DFT results

With GGA-PBEsol, we obtain for P42/nmc tetragonal ZrO<sub>2</sub>, La on 6.25% of cation sites, compensating O vacancies on 1.56% of O sites (Zr<sub>30</sub>La<sub>2</sub>O<sub>63</sub> SQS supercell, one configuration, matched to the polar phase's (111) plane at -1% biaxial strain, own lowest-energy orientation) (remark: the same calculation in r2SCAN+rVV10 missed its lab check; functionals disagree widely) a mean static relative permittivity at constant strain of 93.8, a strain-clamped static relative permittivity normal to the film, c axis at about 55° to the normal of 136.2, a smallest eigenvalue of the static ε<sub>r</sub> tensor at zero strain change of 22.8, a middle principal static relative permittivity at fixed strain of 54.0 and a maximum principal static dielectric constant, strain-clamped of 204.6.
With r²SCAN, we obtain for Sn on Hf's site in HfSiO4 in I41/amd (charge 0) (remark: such values missed their lab check, which had only other elements) a defect-induced change in the 4f binding energy of one hafnium atom 3.6 Å from the center of the defect (initial-state model, relative to the perfect crystal) of -0.04 eV.
With transition-state theory on rev-vdW-DF2//r2SCAN+rVV10, we obtain for the reaction [C5H7O2]* + AlMe2(OiPr) → Me* + [C5H7O2]AlMe(OiPr)* (AlMe2(OiPr) = isopropoxodimethylaluminium) at a full inhibitor layer of acetylacetone (enol) (bound by Hacac → C5H7O2* + ½ H2; 2.7 per nm²) on Cu (111), bare (at a gas pressure of 10 Pa, in a 1.48 nm² simulation cell) (remark: not checked against measurements; a product has no bond to the surface, and might desorb; from a constrained structure, not a true saddle; with estimated vibrations) a log10 of the backward rate constant (s⁻¹) at 250 °C of 2.6.
Calculations on dissociative electron attachment to gas-phase SiH<sub>2</sub>FBr yielding SiHFBr⁻ + H with CCSD(T)//ωB97X-D3(BJ) (remark: not checked against measurements) yield an E<sub>th</sub> (thermochemical, 0 K) of 1.75 eV.